Computed values

We ran RPBE//rev-vdW-DF2 on iodine transfer from adsorbed SiI<sub>3</sub>CH<sub>3</sub> to the Si-terminated HfSi(210) surface (b < c < a setting) to form adsorbed SiI<sub>2</sub>CH<sub>3</sub> (remark: an adsorbate has partly split; it probably has a faster way to split; no saddle was found on the path; the top lies below the separated reactants or products) and found that its energy of the proposed path's top above the adsorbed reactant is -0.20 eV.

When Hf(NH<sub>3</sub>)Cl<sub>4</sub>(a) → HfCl<sub>4</sub>(a) + NH<sub>3</sub>(a), HfN(100), Hf/N termination is calculated with r2SCAN+rVV10//rev-vdW-DF2 (remark: the same calculation in rev-vdW-DF2 missed its lab check; no saddle was found on the path), the energy of the proposed path's top above the adsorbed reactant is 1.27 eV.